Computed values

r2SCANh run on ScGaO3 (R3c) finished: theoretical bandgap = 5.50 eV
r2SCAN+rVV10 run on InGaSe2, sheet, two layers, turned 180°, Se over a hollow finished: theoretical bandgap = 1.35 eV
PBE0 run on LaScNb2O8 (I-4) finished: theoretical bandgap = 5.75 eV
DFT-LDA run on WMoCSi (P3m1) finished: theoretical bandgap = 0.00 eV
PW91 run on TaTiB4 (P6/mmm), 1 + 1 superlattice finished: theoretical bandgap = 0.00 eV
optB88-vdW run on SnBiSbTe₄, ultrathin sheet, parallel bilayer, Te-on-Bi stacking finished: theoretical bandgap = 0.55 eV
r²SCAN run on MnS2, sheet, two layers, turned 180°, S over S finished: theoretical bandgap = 0.19 eV
HSE06@PBE run on BaPbSn2O6 (P4/mmm) finished: theoretical bandgap = 2.85 eV